| Crystal | Space group | Case | Method | Volume per atom [Å³ per atom] |
|---|---|---|---|---|
| Co1 Pt1 Ru1 Ti1 | Pmmm, orthorhombic | - | DFT-PBEsol | 13.1 |
| Hf2 N5 Nb2 Zr1 | Immm, orthorhombic | - | DFT-PBEsol | 11.1 |
| SiGeAs2O | P21 | - | DFT-PBEsol | 20.3 |
| C3 Ge3 Si5 Zr1 | P3m1, trigonal | - | DFT-PBEsol | 14.6 |
| N4 Nb2 Ta1 V1 | P-6m2, hexagonal | P-6m2 atomic arrangement with 9% mixed pairs | DFT-r2SCAN | 10.3 |
| TaP | P-6m2 | - | DFT-PBE | 15.9 |
| ordered Sn0.25Ge0.75 | Cm, monoclinic | - | DFT-PBEsol | 25.7 |
| Se1 Te1 V1 | P-3m1, trigonal | P-3m1 atomic arrangement with 10% mixed pairs | PBE+D3(BJ) | 21.7 |
| Bi2 I2 P2 Sn1 | R3m, rhombohedral | - | PBE+D3(BJ) | 28.5 |
| BaV3Mn4O12 | P1 | - | PBE+U | 11.6 |
| SnHfSiO6 | P2 | at 3 GPa | DFT-PBEsol | 19.2 |
| As3 N5 | Imm2, orthorhombic | - | PET-OMat-S (machine-learned potential) | 11.8 |